Co2ZrTiO6 in R3 by rigid-ion Morse (force field) -> softest optical mode frequency at q = 0 (negative if unstable) 141.8 cm⁻¹
monoclinic CdMnSeTe in Cm, #8, -1.5% biaxial strain in the (001) plane by SevenNet-l3i5 (machine-learned potential) -> total energy per atom referenced to zero strain 2.545 meV atom⁻¹, mean in-plane stress (negative in compression) -0.865 GPa
monoclinic ordered Sn0.5Si0.125Ge0.375 in Cm, #8, -1.5% biaxial strain in the (001) plane by PET-OMAD-S (machine-learned potential) -> total energy per atom referenced to zero strain 3.426 meV atom⁻¹, mean in-plane stress (negative in compression) -1.332 GPa
hexagonal intermetallic RbAu4Tl6 in P-6m2, #187 by PET-OMat-S (machine-learned potential) -> elastic constant C44 8.04 GPa, Poisson's ratio (Voigt–Reuss–Hill average) 0.412, longitudinal wave speed c_L in a polycrystal 1.926 km/s, transverse wave speed c_T in a polycrystalline solid 0.746 km/s, Debye temperature from elastic wave velocities 82.99 K
hexagonal GeMoCS in P-6m2, #187 by GGA-PBE -> E_form 0.34 eV atom⁻¹
hexagonal Hf3Ru3As2P in P-6, #174, +3% biaxial strain in the (11-20) plane, other dimensions held by PET-MAD-S 1.6 (machine-learned potential) -> total energy per atom referenced to zero strain 35.02 meV atom⁻¹, mean in-plane stress (negative in compression) 11.30 GPa
monoclinic ordered FeS0.5Se0.5 in P21/m, #11 by revPBE -> magnetic moment per atom 0.00 μ_B/atom
rhombohedral Ti8C5 (titanium carbide) in R-3m, #166, -1% biaxial strain in the (11-20) plane by GGA-PBEsol -> strain perpendicular to the (11-20) plane 0.513 %
CsCl-type MnNi, +1.2% biaxial strain in the (110) plane by PBE+rVV10L (remark: not the ground state) -> magnetic moment per atom 0.00 μ_B/atom
tetragonal PbTi2SnO6 (lead titanium tin oxide) in P4/mmm, #123, at 12 GPa by GGA-PBE -> softest optical mode frequency at q = 0 (negative if unstable) -150.2 cm⁻¹
cubic ZnSe by GW (G0W0@LDA) -> calculated bandgap energy 2.11 eV; vs measured: band gap 2.67 eV (300 K, direct)
monoclinic Bi4MnGa7O18 (bismuth manganese gallium oxide) in P2, #3 by r²SCAN -> largest on-site spin moment 3.730 Bohr magnetons